Calculated properties

- In$_{3}$GaN$_{3}$Sb (Amm2): DFT-PBEsol formation energy from the elements 0.17 eV/atom
- anatase (TiO$_{2}$): LAK onset energy of strong light absorption (abs. coeff. 10/μm) 3.354 eV, power reflection coefficient at 589 nm 19.75 %, refractive index at 589 nm 2.600, imaginary refractive index (589 nm) 0.000, refractive index at 193 nm 1.969, imaginary refractive index (193 nm) 0.976; vs expt.: refractive index 2.55 (anatase, in air)
- Ag$_{2}$POF$_{5}$ (Imm2), fixed Ag$_{2}$AsOF$_{5}$ cell: AM05 (remark: doubtful) orientationally averaged effective hole mass (harmonic average) 8.751 m_0
- BaYMn$_{4}$P$_{4}$ (P4/mmm): DFT-r2SCAN (remark: doubtful; without LO-TO splitting) ω$_{max}$(Γ) 377 cm⁻¹
- SrLaZnNbO$_{6}$ (P1): DFT-HSE06 calculated smallest valence-to-conduction band gap at the same k-point 5.025 eV
- Al2LuYO6 (No. 164): DFT (LDA) average electron effective mass 0.38 m_0
- C$_{8}$H$_{7}$BrO$_{2}$ (P$\bar{1}$): HSE06+D3 (remark: doubtful) average electron effective mass 6.68 m_0
- SnSiFe$_{6}$Ge$_{4}$ (P6/mmm): DFT-PBEsol density 7.548 g cm⁻³, average nearest-neighbor distance 2.450 Å, lattice parameter along the a axis 4.986 Å, c 7.891 Å, mean distance d$_{avg}$ of the 10 nearest atoms from the Fe site 2.473 Å
- Ba$_{6}$AlBiSb (P$\bar{6}$): DFT-r2SCAN density 4.978 g cm⁻³, average nearest-neighbor distance 3.607 Å, lattice parameter along the a axis 9.204 Å, c 5.372 Å, mean distance d$_{avg}$ of the 9 nearest atoms from the Al site 3.666 Å
- CsTlVF$_{2}$Br$_{4}$ (I$\bar{4}$m2): MS2 (remark: doubtful: it includes the strain energy of another functional's geometry) formation energy from the elements -1.73 eV/atom
- AlBN$_{2}$ (P$\bar{4}$m2), (110)-plane biaxial strain: -3%: PET-OMat-S (machine-learned potential) energy relative to the unstrained structure 24.18 meV atom⁻¹, half-trace of the in-plane stress tensor (compression negative) -16.27 GPa
- TaPt6Ga (P4/mmm): WC volume per atom 15.2 Å^3/atom
- WCr$_{2}$PtC (P4/mmm): MACE-MPA-0 (machine-learned potential) volume per atom 12.6 Å^3/atom
- Hg$_{3}$S$_{2}$Te (Cc), P1 ordering: PET-OMat-S (machine-learned potential) bulk modulus B$_{0}$ 42 GPa
- SrYMg$_{4}$Pt$_{2}$ (Amm2), [100] axis strained uniaxially by +1%: DFT-r2SCAN density of states within about 0.2 eV of the Fermi energy 0.544 states/eV per atom, energy relative to the unstrained structure 0.454 meV atom⁻¹, uniaxial normal stress (compression negative) 0.607 GPa
- La$_{2}$Rh$_{2}$PdSi$_{3}$ (Amm2): DFT-r2SCAN volume per atom 19.1 Å^3/atom
- YInOS$_{2}$ (P4/nmm): optB88-vdW calculated band gap 1.10 eV
- Nb$_{6}$Ni$_{3}$Pt (Amm2), at p = 8 GPa: DFT-PBEsol calculated band gap 0.00 eV
- NiAu$_{8}$ (I4/mmm): PET-OMat-S (machine-learned potential) elastic tensor component C$_{44}$ 27.99 GPa, Hill-averaged Poisson ratio 0.452, longitudinal wave velocity of the polycrystalline aggregate 2.993 km s⁻¹, shear sound speed (polycrystalline) 0.883 km s⁻¹, Debye temperature derived from elastic moduli 116.2 K
- Ba$_{3}$C (Cmme), fixed Ba$_{3}$O cell: r2SCAN+D3(BJ) calculated band gap 0.00 eV
- InSbSe$_{2}$ (P4/mmm): MACE-MPA-0 (machine-learned potential) volume per atom 26.4 Å^3/atom
- Ni$_{2}$MnFe (P4/mmm): MEAM (force field) total energy with respect to the Pmmm-ordered phase -8.024 meV atom⁻¹
- Ti$_{4}$CoPt (P4/mmm): DFT-r2SCAN elastic tensor component C$_{13}$ 125.4 GPa, elastic tensor component C$_{33}$ 208.9 GPa, elastic tensor component C$_{44}$ 93.91 GPa, highest spin magnetic moment among all atomic sites 1.272 μB, Hill-averaged Poisson ratio 0.295, longitudinal wave velocity of the polycrystalline aggregate 5.590 km s⁻¹
- Ce2S2Te (I4/mmm): DFT (LDA) density of states within about 0.2 eV of the Fermi energy 3.612 states/eV per atom, spin polarization around the Fermi energy 96.67 %, highest spin magnetic moment among all atomic sites 0.909 μB
- SrAuSi$_{2}$ (Cmcm): DFT-HSE06 volume per atom 21.1 Å^3/atom
- Pb2CoVO6 (Fm-3m), on the lattice of Pb2CoNbO6: DFT-r2SCAN (remark: doubtful: the cells may be in different spin or electronic states, so their differences needn't come from the stated change) net spin moment 0.40 μB per atom
- MnRhAsO (Pmmn), spins 90° spiral: DFT-HSE06 net spin moment 0.00 μB per atom
- Co$_{7}$Ni (P$\bar{6}$m2): BEEF-vdW density of states within about 0.2 eV of the Fermi energy 0.848 states/eV per atom, spin polarization around the Fermi energy -65.47 %, highest spin magnetic moment among all atomic sites 1.627 μB
- NbRu2Al3 (P4/mmm): DFT (LDA) volume per atom 14.1 Å^3/atom
- Ag$_{6}$PNbS$_{8}$ (P$\bar{4}$m2): DFT-HSE06 calculated smallest valence-to-conduction band gap at the same k-point 2.693 eV
- Ti$_{4}$CoSe$_{8}$ (C2/m): PET-OMat-S (machine-learned potential) frequency of the lowest Γ-point optical mode (negative values denote imaginary frequencies) 104.6 cm⁻¹
- HfMnAu6 (C2/m), +1.2% uniaxial strain along [010]: HISS net spin moment 0.59 μB per atom